Calculated properties

* Cr₅CsS₈ in C2/m: HSE06 hybrid DFT (remark: not the ground state) theoretical widest gap near the Fermi level 1.684 eV, theoretical gap between filled and empty levels 1.684 eV, largest spin moment on one atom 3.000 μB
* zinc tantalate in P4₂/mnm: HSE06 hybrid DFT theoretical widest gap near the Fermi level 4.506 eV, theoretical gap between filled and empty levels 4.506 eV [measured: ZnTa2O6 (Pbcn): band gap = 4.36 eV]
* (110)-oriented Cu₃Ni₇ surface in C2/m, 10.1 Å film: HSE06 hybrid DFT (remark: doubtful: it includes the strain energy of another functional's geometry) surface energy 1.20 J/m²
* AlTi₂O in P6₃/mmc, neutral antisite Ti on the Al sublattice (Ti_Al), 32-atom cell, from the pure elements: HSE06 hybrid DFT (remark: doubtful: it includes the strain energy of another functional's geometry) formation energy 0.03 eV